DFT results

| formula | space group | system | functional | PKA kinetic energy at t = 25.8 fs [eV] | PKA kinetic energy at t = 38.68 fs [eV] | PKA kinetic energy at t = 58.77 fs [eV] | PKA kinetic energy at t = 88.09 fs [eV] | PKA kinetic energy at t = 130.71 fs [eV] | PKA kinetic energy at t = 196.79 fs [eV] |
|---|---|---|---|---|---|---|---|---|---|
| aluminum nitride (AlN) | P63mc | N primary knock-on atom (PKA), wurtzite lattice, 4 Al nearest neighbours, simulation cell of 192 atoms at 0 K, initial velocity at roughly 3° to [000-1] and 3° to the direction towards a bonded neighbour, along a line passing 0.1 Å from the Al atom 1.9 Å in front, a single 117 eV recoil event | r2SCAN molecular dynamics | 9.10 | 2.31 | 1.13 | 1.21 | 0.60 | 0.50 |